Computed values

Formula; Symmetry; System; Theory; Remark; Result
Ti2N; P42/mnm; I hopping between interstitial positions; r2SCAN meta-GGA; "not checked against measurements; the lowest interstitial has a host atom off its site, which may take a high barrier to reach; in the undisturbed crystal it would dissolve less, bind to vacancies more strongly and perhaps move faster; the small cell strains the interstitial, raising its energy; the small cell strains the saddle, raising its energy; reaching this path from the most stable site may cost more"; "migration barrier for 3D diffusion without ZPE correction 2.10 eV; E_m (3D diffusion, with ZPE) 2.09 eV"
slab of Al0.25Ga0.75N with Si3N4-covered polar faces; -; "interstitial H (charge +1; 1.4 Å into the Al0.25Ga0.75N from the interface at the metal face (0001) of Al0.25Ga0.75N; nearest its centre are H at 0.0 Å, N at 1.0 Å and Ga at 2.0 Å) in a stack"; PBEsol on HSE06 geometries; "atoms' shifts narrowly missed their lab check; one small model of the interface"; "change in N 1s binding energy on introducing the defect (initial-state model, single atom, lower in value of 2 kinds of site 2.7 Å from the defect centre) 0.38 eV; defect-induced initial-state N 1s binding-energy shift for one atom 2.7 Å from the defect center (higher-valued of 2 site types at that distance) 0.69 eV; N 1s ΔBE due to the defect (initial state, single atom, r = 2.8 Å from the defect centre) 0.73 eV; Si 2p ΔBE due to the defect (initial state, single atom, r = 3.0 Å from the defect centre) 0.48 eV; Ga 2p ΔBE due to the defect (initial state, single atom, r = 3.1 Å from the defect centre) 0.38 eV; N 1s ΔBE due to the defect (initial state, single atom, r = 3.1 Å from the defect centre) 0.38 eV"
NiCp(NO) adsorbed on Ni/Si-terminated NiSi(111) precovered with 5.2 Cl per nm²; -; 1.16 nm² cell; rev-vdW-DF2; "this method missed its lab check on clean surfaces; the layer rearranges into a higher form than its reference, and a lower one may exist; the search may have missed a lower arrangement of the layer"; "adsorption energy (negative values indicate binding) -1.79 eV; adsorption energy difference from the bare surface (positive if weaker) 0.98 eV"
reaction IrCp(CO)2* → Ir(CO)2* + (Cp)* on Ir(111) precovered with 7.4 O per nm²; -; 1.61 nm² cell; rev-vdW-DF2; "the barrier may be far too high, as the path may not begin at the reactant's lowest pose; DFT didn't follow the whole path"; "Ir-C bond length in the transition state (breaking bond) 2.88 Å; magnitude of the TS imaginary frequency with the slab atoms held fixed 102 cm^-1; transition-state net Bader charge of the adsorbate 0.27 e; ΔZPE‡ (forward) -0.03 eV"
wurtzite Al0.67Sc0.33N(0001) film sandwiched between two Mo(110) electrodes under short-circuit boundary conditions; -; 8 cation planes thick, ordered alloy with zigzag chains of the rarer cation, bcc Mo strained to fit the film, abrupt single-domain model, with Al in place of the metal of the electrode's first plane at its top interface, polarized toward the top interface, planes counted from the interface that the polarization points away from; r2SCAN+rVV10; "not checked against measurements; an electrode reconstructed"; "average cation charge from Bader analysis in cation layer 1 2.18 e; average cation charge from Bader analysis in cation layer 2 2.22 e; average cation charge from Bader analysis in cation layer 3 2.22 e; average cation charge from Bader analysis in cation layer 4 2.22 e; average cation charge from Bader analysis in cation layer 5 2.22 e; average cation charge from Bader analysis in cation layer 6 2.22 e"
clean α-MoO3(010) surface; -; ligand transfer O* + SOF2 → O-SOF* + F*, which hands F to a top Mo atom (originally bonded to 6 O), 1.29 nm² cell; transition-state theory on rev-vdW-DF2//r2SCAN+rVV10; "not checked against measurements; the slab may be too thin"; "base-10 logarithm of the forward rate per unoccupied site in s⁻¹, from the gas at 1 Torr, 150 °C -15.5; base-10 logarithm of the forward rate per unoccupied site in s⁻¹, from the gas at 1 Torr, 250 °C -12.3; base-10 logarithm of the forward rate per unoccupied site in s⁻¹, from the gas at 1 Torr, 350 °C -10.1; log10 k (k in s⁻¹) at 150 °C, starting from the adsorbed state -5.7; log10 k (k in s⁻¹) at 250 °C, starting from the adsorbed state -2.3"
monoclinic BiSbTe3; P2/m, #10; Ir at the Bi position, an ordered alloy; r2SCAN+rVV10; -; Bader charge on Ir for defect charge state q = 0 -0.21 e
MoSi2; I4/mmm; cobalt impurity atoms dissolved, rich limits set by the pure elements or spontaneous vacancies, ignoring other compounds; PBEsol on r2SCAN geometries; "not checked against measurements; may not be converged with the cell's size; this route is in doubt"; "equilibrium activation energy for diffusion by the interstitial mechanism, relative to its most stable site (Mo-rich limit) 3.98 eV; equilibrium activation energy for diffusion by the interstitial mechanism, relative to its most stable site (Si-rich limit) 5.40 eV"
SiO2(101) (α-cristobalite, single SiOH: 4.9 nm⁻²); -; "C atom (in C6H15O6Si; bonded to 2 H, O and C; one of 2 alike) of the adsorbed product of the step O-Si(OEt)3* + O3 → O-Si(OEt)2(OCHMe-OOOH)* (earlier: Si(OEt)4 binds at O-H and loses OEt as EtOH), coverage 0.61 per nm²"; r2SCAN on r2SCAN+rVV10 geometries; the product may have lower forms; "C Bader charge (ground state) 0.50 e; Bader atomic charge q(C) in the core-hole final state, hole charge counted -0.58 e; number of electrons gained by the adsorbate on core-hole formation from Bader analysis, which overestimates the charge transfer 0.08; range (max − min) of C 1s shifts over like atoms in the initial-state approximation 0.20 eV"
the reaction Si2H6* → SiH3SiH2* + H* on Rh(211) precovered with 1.7 hfac per nm²; -; 1.78 nm² cell, hfac: hexafluoroacetylacetonate; harmonic transition-state theory on optB88-vdW//rev-vdW-DF2; "the same calculation in rev-vdW-DF2 missed its lab check on clean surfaces' barriers; the layer rearranges into a higher form than its reference, and a lower one may exist; an adsorbate has partly split; an adsorbed state may be short-lived; the layer has a lower arrangement that the search missed; the search may have missed a lower arrangement of the layer; the saddle is mainly another motion than the bond's breaking"; log10(k_rev/s⁻¹) at 300 °C, per site at unit coverages -13.3
amorphous In-Ga-Zn oxide (In:Ga:Zn = 2:1:3); -; "O atom (bonded to 3 In and 1 Ga; 3.82 Å from the defect) at interstitial H (charge -1; as H on metal; nearest metals In at 1.8 Å, Ga at 1.9 Å, Zn at 2.5 Å, Zn at 3.2 Å and In at 3.3 Å)"; r2SCAN meta-GGA; "not checked against measurements; a learned potential made the glass; usually not the lowest form at this charge; includes a lasting rearrangement of the glass; without the cell's charged background, about 0.2 eV higher per unit of positive charge; with the core hole its sign may differ"; "initial-state O 1s core-level binding energy shift relative to the O average in the defect-free film -0.38 eV; ΔE_B(O 1s, initial state) with respect to the same site in the defect-free cell -0.32 eV"
amorphous oxide of In and Zn in the atomic ratio 2:1; -; "O atom (bonded to 2 In and 1 Zn; to 1 In and 2 Zn without the defect; 3.00 Å from the defect) at interstitial H (charge -1; as H on metal; nearest metals Zn at 1.6 Å, Zn at 1.7 Å, In at 2.9 Å, In at 3.3 Å and Zn at 3.6 Å)"; LAK on r2SCAN geometries; "such values missed their lab check; a learned potential made the glass; usually not the lowest form at this charge; includes a lasting rearrangement of the glass"; ¹⁷O C_Q 5.78 MHz
amorphous In-Zn oxide (In:Zn = 1:2); -; "Zn atom (bonded to 4 O; 2.81 Å from the defect) at an O vacancy holding one H (charge -1; as H on metal; the missing O was bonded to 3 Zn; nearest metals Zn at 1.7 Å, Zn at 1.7 Å, Zn at 2.8 Å, Zn at 3.1 Å and In at 3.1 Å)"; HSE06 on r2SCAN geometries; "such values missed their lab check; a learned potential made the glass; it may ionize in a larger cell; metals trap two of the electrons, and in HSE06 such forms are almost never as stable as charge +1; includes a lasting rearrangement of the glass"; electric quadrupole interaction constant C_Q(⁶⁷Zn) 36.0 MHz
amorphous oxide of Ga and Zn in the atomic ratio 5:1; -; "Zn atom (neighbours O at 1.94, 1.99, 2.01, 2.04 and 2.41 Å; nearest metal Ga at 2.77 Å; 3.93 Å from the defect) at interstitial H (charge +1; as a hydroxyl; nearest metals Ga at 2.5 Å, Ga at 2.6 Å, Ga at 2.6 Å, Ga at 2.7 Å and Ga at 3.3 Å)"; r2SCAN meta-GGA; "not checked against measurements; a learned potential made the glass; includes a lasting rearrangement of the glass; without the cell's charged background, about 0.2 eV higher per unit of positive charge; with the core hole its sign may differ"; "initial-state Zn 1s core-level binding energy shift relative to the Zn average in the defect-free film -0.50 eV; ΔE_B(Zn 1s, initial state) with respect to the same site in the defect-free cell -0.60 eV"
glassy Ga2O3; -; "O atom (bonded to 3 Ga; 2.66 Å from the defect) at an O vacancy (charge 0; the missing O was bonded to 3 Ga; nearest metals Ga at 1.7 Å, Ga at 1.7 Å, Ga at 2.1 Å, Ga at 3.1 Å and Ga at 3.2 Å)"; r2SCAN meta-GGA; "such values missed their lab check; a learned potential made the glass; the sign means little, as η is near 1"; "¹⁷O C_Q 4.78 MHz; quadrupole asymmetry parameter η 0.90"
p(2×2) asymmetric-dimer phase of clean Si0.5Ge0.5(100); -; "N atom (in FN; bonded to F, and to Si and Ge of the surface) of reacted NF3 (split into FN (on Ge and Si), F (on Si) and F (on Ge)), coverage 0.82 per nm²"; r2SCAN on r2SCAN+rVV10 geometries; "one random arrangement of the alloy; other products may be lower"; N Bader charge (ground state) -0.96 e
InAl3As4; P-43m; La on In's site, an ordered alloy; r2SCAN meta-GGA; -; Bader charge on La for defect charge state q = 0 1.66 e
(001)-oriented anatase TiO2 after surface hydroxylation (4.7 × 10¹⁴ terminal OH groups/cm²); -; "Ti atom (in I2Ti; bonded to 2 I, and to 2 O of the surface) of the adsorbed product of the step O-H* + O-TiI3* → (O)2TiI2* + HI (earlier: TiI4 binds at O-H and loses I as HI), coverage 0.78 per nm²"; PBEsol ΔSCF on r2SCAN+rVV10 geometries; "its lab check passed, but had no case like this; the real surface's full reconstruction is left out; its calibration, in a metal, may not carry over; the product may have lower forms; less sure for a transition metal in a compound"; Ti 2p3/2 core-level binding energy (CLBE, from the surface's pre-adsorption vacuum level, aligned to one measured peak) 462.17 eV
α-Al2O3; -; Hf(Al)-O(i), charge +2, spin 1/2, about C1 symmetry, nucleus: O with 4 Al at 1.89 to 1.95 Å, 2.27 Å from the atom with the most spin; HSE06 hybrid DFT; -; p-orbital spin population in the atom's PAW sphere 0.037 electrons
V2N; P-31m; Zn migration by the vacancy mechanism, on V's site, paired with a vacancy of V; optB86b-vdW on r2SCAN geometries; "not checked against measurements; a structure wasn't relaxed in its final electronic state"; E_b(solute–vacancy), with E_b > 0 for attraction 0.20 eV
vacancy-compensated 12.5 cation% Al-doped ZrO2 in the polar Pca21 structure (3.12% of O sites vacant, layer-by-layer dopant filling of adjoining cation planes stacked along a); -; stress-free, Zr28Al4O62 cell; r2SCAN+rVV10; the polar phase is strongly distorted; average polar distortion amplitude per anion, measured from the fluorite positions 0.183 Å
Si; -; Ga(Si)-Te(Si), charge 0, spin 1/2, about C3v symmetry; DD-PBE0 on HSE06 geometries; "the cell is far too small for this state; sensitive to the k-mesh"; "spin population summed over all Ga atoms 0.02 electrons; spin population summed over all Si atoms 0.96 electrons; spin population summed over all Te atoms 0.03 electrons"
c-BN; -; substitutional Zn on the B site, charge +1, spin 1, about C3v symmetry, nucleus: Zn with 4 N at 1.79 to 1.83 Å, part of the defect, 1.83 Å from the atom with the most spin; HSE06 hybrid DFT; the isotropic part lacks core polarization; "⁶⁷Zn A-tensor principal value closest to zero -40.7 MHz; middle ⁶⁷Zn A-tensor principal value (ordered by magnitude) -40.7 MHz; ⁶⁷Zn HFC tensor eigenvalue of greatest magnitude -61.6 MHz"
amorphous In-Ga oxide (In:Ga = 1:2); -; "In atom (bonded to 6 O; 3.98 Å from the defect) at an O vacancy holding one H (charge -1; as H on metal; the missing O was bonded to 1 In and 2 Ga; nearest metals Ga at 1.7 Å, Ga at 1.9 Å, In at 2.2 Å, In at 3.2 Å and Ga at 3.5 Å)"; r2SCAN meta-GGA; "not checked against measurements; a learned potential made the glass; the structure isn't a minimum in HSE06; metals trap two of the electrons, and in HSE06 such forms are almost never as stable as charge +1; without the cell's charged background, about 0.2 eV higher per unit of positive charge; with the core hole its sign may differ"; "initial-state In 1s core-level binding energy shift relative to the In average in the defect-free film -0.38 eV; ΔE_B(In 1s, initial state) with respect to the same site in the defect-free cell 0.12 eV"